Simulation summary

Cs2GeSe2Te [#12] by G0W0 with the Bethe-Salpeter equation (from r2SCAN) (remark: estimated for the indirect exciton, with the direct one at 1.84 eV) => calculated optical bandgap at the G0W0/BSE level 1.76 eV